DFT results

With ωB97M-V//ωB97X-D3(BJ), we obtain for the gas-phase ion-pair formation e⁻ + SiPhF3 → SiF3⁻ + Ph⁺ + e⁻ (remark: not checked against measurements) a thermodynamic threshold energy at 0 K of 10.31 eV.

Calculations on the gas-phase ion-pair formation e⁻ + TaMeCl4 → TaCl4⁺ + CH3⁻ + e⁻ with ωB97M-V//ωB97X-D3(BJ) (remark: not checked against measurements) yield a thermodynamic threshold energy at 0 K of 9.49 eV.

Calculations on the gas-phase dissociative electron attachment e⁻ + Et2O → OEt⁻ + C2H5 (parent molecule: diethyl ether) with B2GP-PLYP-D3(BJ)//ωB97X-D3(BJ) (remark: not checked against measurements) yield a thermodynamic threshold energy at 0 K of 1.90 eV.

With r2SCAN-D4//ωB97X-D3(BJ), we obtain for the gas-phase dissociative ionization e⁻ + GaHEt2 → GaHEt⁺ + C2H5 + 2 e⁻ (remark: not checked against measurements) a thermodynamic threshold energy at 0 K of 9.15 eV.

Calculations on the gas-phase ion-pair formation e⁻ + HfMe(NMe2) → HfMe⁺ + NMe2⁻ + e⁻ with CCSD(T)//ωB97X-D3(BJ) (remark: not checked against measurements; the spin-orbit correction may lower a closed shell slightly too much) yield a thermodynamic threshold energy at 0 K of 10.06 eV.

Calculations on the gas-phase dissociative electron attachment e⁻ + ZnCl2(SMe2) → ZnCl2⁻ + Me2S with PBE0-D3(BJ)//ωB97X-D3(BJ) (remark: not checked against measurements) yield a thermodynamic threshold energy at 0 K of -0.32 eV.

Calculations on dissociative electron capture by gaseous SnFBr3 to give SnBr3⁻ and atomic fluorine with CCSD(T)//ωB97X-D3(BJ) (remark: not checked against measurements) yield a thermodynamic threshold energy at 0 K of 0.56 eV.

With CCSD(T)//ωB97X-D3(BJ), we obtain for the gas-phase dissociative electron attachment e⁻ + nBuNH2 → nBu⁻ + NH2 (parent molecule: butylamine) (remark: not checked against measurements) a thermodynamic threshold energy at 0 K of 3.57 eV.

Calculations on the gas-phase ion-pair formation e⁻ + GaMeBr → GaMe⁺ + Br⁻ + e⁻ with ωB97M-V//ωB97X-D3(BJ) (remark: not checked against measurements) yield a thermodynamic threshold energy at 0 K of 6.83 eV.

With ωB97M-V//ωB97X-D3(BJ), we obtain for the gas-phase dissociative electron attachment e⁻ + Ir(MeCp)(CO)2 → Ir(CO)2⁻ + MeCp (remark: not checked against measurements; far from the other functionals) a thermodynamic threshold energy at 0 K of 2.37 eV.

With B2GP-PLYP-D3(BJ)//ωB97X-D3(BJ), we obtain for the gas-phase dissociative ionization e⁻ + SiMe3F → SiMe3 + F⁺ + 2 e⁻ (remark: not checked against measurements) a thermodynamic threshold energy at 0 K of 24.19 eV.

Calculations on the gas-phase dissociative ionization e⁻ + MoCl2(NCMe)2 → MoCl2(NCMe) + MeCN⁺ + 2 e⁻ (NCMe: acetonitrile) with r2SCAN-D4//ωB97X-D3(BJ) (remark: not checked against measurements) yield a thermodynamic threshold energy at 0 K of 12.21 eV.

Calculations on the gas-phase dissociative ionization e⁻ + Hacnac → acnac + H⁺ + 2 e⁻ (parent molecule: 4-methylamino-3-penten-2-one, acnac: the neutral radical of the 4-methylamino-3-penten-2-onato ligand) with ωB97M-V//ωB97X-D3(BJ) yield a thermodynamic threshold energy at 0 K of 17.52 eV.

With B2GP-PLYP-D3(BJ)//ωB97X-D3(BJ), we obtain for the gas-phase dissociative ionization e⁻ + BCl2(OSiH3) → BCl2 + SiH3O⁺ (rearranged) + 2 e⁻ (remark: not checked against measurements) a thermodynamic threshold energy at 0 K of 12.53 eV.

Calculations on the gas-phase dissociative ionization e⁻ + IrCp(PMe3) → IrCp⁺ + PMe3 + 2 e⁻ with ωB97M-V//ωB97X-D3(BJ) (remark: not checked against measurements) yield a thermodynamic threshold energy at 0 K of 9.25 eV.

With r2SCAN-D4//ωB97X-D3(BJ), we obtain for the gas-phase dissociative electron attachment e⁻ + AlCpMe2 → AlMe2⁻ + Cp (remark: not checked against measurements) a thermodynamic threshold energy at 0 K of 2.51 eV.

With ωB97M-V//ωB97X-D3(BJ), we obtain for the gas-phase electron-impact dissociative ionization e + BFCl → BF⁺ + Cl + 2e (remark: not checked against measurements) a thermodynamic threshold energy at 0 K of 13.84 eV.

Calculations on the gas-phase dissociative electron attachment e⁻ + Sn(iPr)(NMe2)3 → Sn(NMe2)3 + iPr⁻ with ωB97M-V//ωB97X-D3(BJ) (remark: not checked against measurements) yield a thermodynamic threshold energy at 0 K of 2.69 eV.

With B2GP-PLYP-D3(BJ)//ωB97X-D3(BJ), we obtain for the gas-phase dissociative electron attachment e⁻ + GaMe2(NSi2H6) → GaMe(NSi2H6)⁻ + CH3 (remark: not checked against measurements) a thermodynamic threshold energy at 0 K of 1.46 eV.

Calculations on the gas-phase dissociative electron attachment e⁻ + SiF2(SH) → SiF(SH)⁻ + F with B2GP-PLYP-D3(BJ)//ωB97X-D3(BJ) (remark: not checked against measurements) yield a thermodynamic threshold energy at 0 K of 4.06 eV.

With ωB97M-V//ωB97X-D3(BJ), we obtain for the gas-phase dissociative electron attachment e⁻ + TeOF3 → TeF3 + O⁻ (remark: not checked against measurements) a thermodynamic threshold energy at 0 K of 1.45 eV.

With ωB97M-V//ωB97X-D3(BJ), we obtain for the gas-phase dissociative ionization e⁻ + InMe2(PH3) → InMe(PH3) + CH3⁺ + 2 e⁻ (remark: not checked against measurements) a thermodynamic threshold energy at 0 K of 10.93 eV.

Calculations on the gas-phase dissociative ionization e⁻ + GeH3(tBu) → GeH3 + tBu⁺ + 2 e⁻ with CCSD(T)//ωB97X-D3(BJ) (remark: not checked against measurements) yield a thermodynamic threshold energy at 0 K of 9.84 eV.

With ωB97M-V//ωB97X-D3(BJ), we obtain for the gas-phase ion-pair formation e⁻ + Se(OH)(OEt) → Se(OH)⁻ + OEt⁺ (rearranged) + e⁻ (remark: not checked against measurements) a thermodynamic threshold energy at 0 K of 6.92 eV.

Calculations on the gas-phase ion-pair formation e⁻ + Ir(thd)(CO) → Ir(CO)⁻ + thd⁺ (rearranged) + e⁻ (thd: 2,2,6,6-tetramethyl-3,5-heptanedionato) with PBE0-D3(BJ)//ωB97X-D3(BJ) (remark: not checked against measurements) yield a thermodynamic threshold energy at 0 K of 8.62 eV.

Calculations on gas-phase negative ion formation via e⁻ + SeCl2 → SeCl + Cl⁻ with CCSD(T)//ωB97X-D3(BJ) (remark: not checked against measurements) yield a thermodynamic threshold energy at 0 K of -1.09 eV.

Calculations on the gas-phase ion-pair dissociation e⁻ + MoOCl4 → MoCl4⁺ + O⁻ + e⁻ with CCSD(T)//ωB97X-D3(BJ) (remark: not checked against measurements; some of this molecule's thresholds have a large triples correction) yield a thermodynamic threshold energy at 0 K of 12.23 eV.

Calculations on dissociative electron attachment to gas-phase CdH yielding H⁻ and Cd with r2SCAN-D4//ωB97X-D3(BJ) (remark: not checked against measurements) yield a thermodynamic threshold energy at 0 K of 0.24 eV.

With PBE0-D3(BJ)//ωB97X-D3(BJ), we obtain for the gas-phase dissociative ionization e⁻ + IrF2Cl2 → IrF2Cl⁺ + Cl + 2 e⁻ (remark: not checked against measurements; a ground state's spin is unsure) a thermodynamic threshold energy at 0 K of 12.97 eV.

With ωB97M-V//ωB97X-D3(BJ), we obtain for the gas-phase dissociative ionization e⁻ + C5F12 → CF3CF2CFCF2CF3 + F⁺ + 2 e⁻ (parent molecule: perfluoropentane) a thermodynamic threshold energy at 0 K of 22.27 eV.

Calculations on the gas-phase dissociative electron attachment e⁻ + SiEtF → SiF + C2H5⁻ with CCSD(T)//ωB97X-D3(BJ) (remark: not checked against measurements) yield a thermodynamic threshold energy at 0 K of 3.25 eV.

Calculations on the gas-phase dissociative ionization e⁻ + CoCl2(NHMe2) → CoCl(NHMe2) + Cl⁺ + 2 e⁻ with ωB97M-V//ωB97X-D3(BJ) (remark: not checked against measurements) yield a thermodynamic threshold energy at 0 K of 16.73 eV.